Computed values

r2SCAN ΔSCF on r2SCAN+rVV10 geometries predicts that a C atom (bonded to H and 2 C; C-C 1.38 to 1.48 Å) of intact adsorbed Pt(MeCp)Me3 on bare Ge(100) in the p(2×2) buckled-dimer reconstruction (adsorption density 0.78 nm⁻²) (remark: not checked against measurements; partly dissociated, with a bond stretched by over 18%; at best metastable, as a reacted form is lower; less sure, as electrons probably drifted into a level that the hole pulls down) has a core-level C 1s binding-energy shift (relative to C bonded to H, 2 C and Pt in gaseous Pt(MeCp)Me3, 1.41, 1.43 and 2.33 Å from its heavy neighbours) of -1.03 eV and a final-state (screening) part of the C 1s shift (relative to C bonded to H, 2 C and Pt in gaseous Pt(MeCp)Me3, 1.41, 1.43 and 2.33 Å from its heavy neighbours) of -1.97 eV. PBEsol ΔSCF on r2SCAN+rVV10 geometries gives a C atom (bonded to 3 H and C; one of 4 alike) of intact adsorbed Si(OEt)4 on bare monoclinic HfO2(-111) (coverage 0.76 per nm²) (remark: its lab check passed, but had no case like this) a core-level C 1s binding energy (from the vacuum level of the adsorbate-free surface, calibrated to one measured line) of 290.40 eV. ωB97X-D3(BJ) predicts that the gas-phase abstraction SiH(N(CH3)2)3 + Cl → SiH(N(CH2)(CH3))(N(CH3)2)2 + HCl has a reaction entropy at 298 K and 1 bar of 34.6 J/(mol K) and a zero-point contribution to the reaction enthalpy of -17.6 kJ/mol. PBEsol on HSE06 geometries gives the F_O-N_O associate in ordered Hf0.5Zr0.5O2 (space group Pc, no. 7) (polar orthorhombic phase, Hf and Zr in alternate (001) planes, charge +1, spin 1/2, on the O site with 1 Hf and 2 Zr at a mean 2.11 Å and the O site with 2 Hf and 1 Zr at a mean 2.11 Å, about C1 symmetry, nucleus: N with 2 Hf at 2.11 to 2.17 Å and 1 Zr at 2.22 Å, part of the defect and with the most spin) (remark: this charge is never the stable one) an isotropic ¹⁴N hyperfine coupling a of 15.5 MHz, an axial ¹⁴N hyperfine coupling b (A∥ = a + 2b) of 33.4 MHz, a quadrupole coupling eQVzz/h of ¹⁴N of 5.46 MHz and a net spin on the atom (in its Voronoi cell) of 0.760 electrons. r2SCAN ΔSCF on r2SCAN+rVV10 geometries predicts that a C atom (in a molecule with no bond to the surface; bonded to 3 H and N; one of 6 alike) of intact adsorbed ZrCp(NMe2)3 on (0001)-oriented β-Si3N4 with surface concentrations of 6.0 × 10¹⁴ NH2/cm² and 6.0 × 10¹⁴ NH/cm² (adsorption density 0.67 nm⁻²) (remark: not checked against measurements) has a core-level C 1s binding-energy shift (relative to C bonded to 3 H and N in gaseous ZrCp(NMe2)3) of -1.01 eV, an initial-state part of the C 1s shift (relative to C bonded to 3 H and N in gaseous ZrCp(NMe2)3) of -0.05 eV and a final-state (screening) part of the C 1s shift (relative to C bonded to 3 H and N in gaseous ZrCp(NMe2)3) of -0.96 eV. DFT-r2SCAN predicts that the P6₃mc phase of ZnO with 2.08% of its zinc atoms replaced by germanium (8.8×10²⁰ cm⁻³) (neutral dopant in a 3m configuration, repeated periodically, cell clamped at the dopant-free r2SCAN lattice, SO coupling ignored) (remark: the same calculation in HSE06 missed its lab check) has a computed change in the band gap (undoped host with as many electrons in jellium) of -0.037 eV, a rise of the absorption edge (undoped host with as many electrons in jellium) of 1.621 eV, an optical effective mass (undoped host with as many electrons in jellium) of 0.522 m_e and a unscreened plasma energy (undoped host with as many electrons in jellium) of 2.16 eV. r2SCAN+rVV10 predicts that a capacitor stack at 0 V (film: wurtzite Zn0.67Mg0.33O (0001), both electrodes: Hf (0001)) (8 cation planes thick, ordered alloy with zigzag chains of the rarer cation, hcp Hf strained to fit the film, single domain, at the interface that the polarization points toward) (remark: not checked against measurements; an interface reacted; the film reconstructed here) has a distance from the film's outermost cations to the electrode's first plane of 2.43 Å, a buckling of the electrode's first plane of 0.09 Å, a Bader charge of the nearer half of the electrode of 19.36 e/nm², a mean Bader charge of the film's outermost O of -1.48 e and a greatest height of the film's O beyond its outermost cations of 3.72 Å. DFT-PBEsol predicts that a fluorine adatom on ruthenium (10-10) has a distance to the nearest Ru atom (at the easiest hop's saddle) of 1.92 Å, a height above the clean surface's outermost atom (at the easiest hop's saddle) of 1.91 Å, a Bader charge (at the easiest hop's saddle) of -0.59 e and a magnitude of its Hirshfeld spin moment (at the easiest hop's saddle) of 0.00 μB.